- β-Si3N4(0001) with 6.0 NH2/nm² and 6.0 NH/nm², band of the antisymmetric N-H stretch of hydrogen-bonded NH2 bonded to Si (one mode per cell) at the reacting site after the step N-H* + Hf(NEtMe)4 → N-Hf(NEtMe)3* + HNEtMe, 1.5 nm² surface cell: PBEsol (remark: not checked against measurements; the product may have lower forms; rough, from few k-points) infrared intensity per cell, sum of the two in-plane polarizations 360 km/mol
- adsorbed TaF5 on clean anatase-TiO2(101), adsorbed as the whole molecule, 0.86 per square nanometre: r²SCAN+rVV10 surface preparation energy (distortion to the adsorption geometry) 1.42 eV, adsorbate strain energy (distortion/interaction analysis) 1.54 eV, E_int between the deformed adsorbate and surface -5.24 eV, dispersion component of the adsorption energy from the nonlocal correlation functional -0.39 eV, zero-point vibrational energy difference upon adsorption 0.02 eV, highest-frequency harmonic mode of the adsorbate 742 cm-1
- bare Ru(0001), reaction HfI4 → HfI3* + I* at a full inhibitor layer of butylphosphonic acid (bound by BuPO3H2 → PC4H10O3* + ½ H2; 5.7 per nm²), less one molecule per cell,, 1.57 nm² cell, gas at 10 Pa: transition-state theory on r²SCAN+rVV10 (remark: not checked against measurements; from a constrained structure, not a true saddle; includes a rearrangement of the surface; the inhibitors move aside, over an unknown barrier; the reference layer relaxed to a lower form; the top may be a constrained point on the way into the layer; with estimated vibrations) log10 of the frequency factor for reaction of the adsorbed molecule in s⁻¹ at 250 °C 12.1, log10(k/s⁻¹) from the adsorbed state at 250 °C -7.0
- amorphous SiO2 with 4.1 OH groups/nm², C atom (in C4H10O2Si; bonded to 2 H, O and C; one of 2 alike) of the adsorbed product of the step O-H* + O-Si(OEt)3* → (O)2Si(OEt)2* + EtOH (earlier: Si(OEt)4 binds at O-H and loses OEt as EtOH), adsorption density 0.69 nm⁻²: PBEsol ΔSCF on r²SCAN+rVV10 geometries (remark: its lab check passed, but had no case like this; one small patch, and a learned potential made the glass; the surface is metastable, as it has a lower form; the product may have lower forms) binding energy Eb of the carbon 1s level with respect to the vacuum level of the surface without adsorbates (calibrated to one measured line) 292.17 eV
- wurtzite GaN with Ca on 8.33% of the cation sites and Hf on 8.33% of the cation sites, (0001) film at +2% biaxial strain, one quasi-random Ga40Ca4Hf4N48 cell: r²SCAN+rVV10 mean in-plane Born effective charge of N (plane normal to c) -2.72 e, Z*33(N), mean, with axis 3 along c -2.89 e
- gas-phase reaction GaCl2(Me-amd) → GaCl(Me-amd) + Cl, Me-amd: N,N'-dimethylacetamidinato: a collision-limit estimate on PBE0-D3(BJ) (remark: not checked against measurements) maximum possible log10 k∞ at 200 °C, k∞ in s⁻¹ -30.9, maximum possible log10 k∞ at 300 °C, k∞ in s⁻¹ -22.6, maximum possible log10 k∞ at 400 °C, k∞ in s⁻¹ -16.7
- the reaction SiO* → O* + Si* on Al-terminated RuAl(100): rev-vdW-DF2 (remark: not checked against measurements) ΔE_rxn (species adsorbed separately) 0.13 eV
- gaseous CH2SiH3, name: silylmethyl radical: ωB97M-V//ωB97X-D3(BJ) electron affinity E(optimized neutral) − E(optimized anion) 1.02 eV
- HfCl4 adsorbed on the bare (110) facet of Mo, adsorbed as the whole molecule, 0.89 per square nanometre: vdW-DF2 shortest bond from adsorbate Hf to surface Mo 2.88 angstrom
- Cu(111) (clean surface), reaction Hf(OtBu)4 → Hf(OtBu)3* + OtBu* (Hf(OtBu)4 = tetrakis(tert-butoxo)hafnium) at a full inhibitor layer of acetylacetone (enol) (bound by Hacac → C5H7O2* + ½ H2; 2.7 per nm²), less one molecule per cell,, at a gas pressure of 10 Pa, in a 1.48 nm² simulation cell: transition-state theory on r²SCAN+rVV10 (remark: not checked against measurements; a product has no bond to the surface, and might desorb; an unconfirmed saddle; includes a rearrangement of the surface; the inhibitors move aside, over an unknown barrier; with estimated vibrations) base-10 logarithm of the per-site net rate in s⁻¹ at 150 °C, assuming no competing reactions -1.4, base-10 logarithm of the per-site net rate in s⁻¹ at 250 °C, assuming no competing reactions -2.0, base-10 logarithm of the per-site net rate in s⁻¹ at 350 °C, assuming no competing reactions -2.4
- SiIN(C(CH3)(NCH3))(CH3) adsorbed on Ni/Si-terminated NiSi(111): rev-vdW-DF2 Si–I bond length in the adsorbate 2.63 angstrom
- single Rh atom on freestanding pristine monolayer 1T-PtS2: HSE06+rVV10 on r²SCAN+rVV10 geometries (remark: not checked against measurements; may not be converged) penetration barrier through the sheet from the most stable site 2.45 eV